DFT results

trigonal Ge3Si5 (#156), Sb_Si center (site 3 of 5), 1 out of 20
functional: PET-OMat-S (machine-learned potential)
energy of substitution: 0.8 eV